We ran r²SCAN+U on BaCr2(P2O7)2 (P-1) (at 600 K) and found that its phonon frequency below which 50% of the heat is carried is 77 1/cm and its phonon frequency below which 90% of the heat is carried is 335 1/cm.
We ran r²SCAN+U and HSE06 on NASICON-type Li3Fe2P3O12 and found that its static dielectric constant is 9.